Computed values

| Compound | Symmetry | Case | Functional | Remark | Result |
|---|---|---|---|---|---|
| TiNb2Si6 | C222 | In substituting for Si (next to 4 Nb, 9 Si and 1 Ti), 1 in 24 | DFT-PBEsol | - | substitutional energy 1.94 eV |
| NbVW2 | F-43m | Pb substituting for V, 1 in 8 | DFT-r2SCAN | - | cell parameter a 6.349 Å; mean distance between the dopant and its 8 nearest neighbours 2.830 Å; relative change in mean atomic volume 1.922 % |
| tetragonal NiAlNO(100) | P4/nmm | 7.1 Å thick film | DFT-PBEsol | - | E_vac − EF 4.22 eV |
| ZrTaIr2 | P4/mmm | (110) surface, 10.5 Å film | optB88-vdW | - | density of states within about 0.2 eV of the Fermi energy 1.086 states/eV per atom |
| cubic NiAg7Al8 | Pm-3m | - | HSE03 | - | density of states within about 0.4 eV of the Fermi energy 0.359 states/eV per atom; ω_max(Γ) of the simulation cell 282.5 cm-1 |
| hexagonal Zr6IrSn2 | P-62m | substitutional arsenic impurity at the tin site (AsSn), 1 out of 6 | DFT-r2SCAN | - | cell parameter a 7.938 Å; c-axis length 3.576 Å; mean distance between the dopant and its 9 nearest neighbours 2.906 Å; relative change in mean atomic volume -1.505 % |
| monoclinic SnTeS4 | P2/m | 2D sheet, thickness 1 layer | HSE06+D3 | - | electron affinity χ 4.86 eV |
| tetragonal TaSiTe | P4/nmm | neutral silicon vacancy defect (VSi), 24 atoms per supercell | DFT (LDA) | - | density of states within about 0.4 eV of the Fermi energy 0.517 states/eV per atom |
| Li4HF3 | Pm-3m | neutral F vacancy, 32-atom cell, from the pure elements | PBEsol+D3(BJ) | - | formation energy E_f 7.47 eV |
| ScPdCu2Ni2 | Imm2 | - | optPBE-vdW | - | computed band gap 0.00 eV |
| rhombohedral La2ZnCrO6 | R-3 | neutral chromium vacancy defect (VCr), 40-atom supercell, referenced to the pure elements | DFT-r2SCAN | doubtful | formation energy E_f 8.87 eV |
| orthorhombic Y5Ir2Pb | Fmmm | neutral iridium vacancy defect (VIr) (site 2 of 2), 32-atom supercell, referenced to the pure elements | PET-OMAD-S (machine-learned potential) | - | formation energy E_f 2.07 eV |